Q: What does r²SCAN+rVV10 give for Cs3Au2N3 in P-3m1?
A: The net magnetization is 0.00 Bohr magnetons per atom.

Q: What does r²SCAN+U give for VTcCl6 in P31m?
A: The net magnetization is 0.00 Bohr magnetons per atom.

Task: estimate the DFT (PBE) result for ZrCo3 in P-4m2.
Answer: net magnetization 0.73 Bohr magnetons per atom

Q: What does r2SCAN meta-GGA give for K2Ag4O3 in Imma?
A: The net magnetization is 0.00 Bohr magnetons per atom.